Calculated properties

Formula, Symmetry, System, Functional, Electronic DOS in a window of about ±0.4 eV centered on the Fermi energy [states/eV per atom]
SiSn, P3m1, "Co substituting for Si (next to 1 Si and 3 Sn), 1 in 12", DFT (PBEsol), 0.314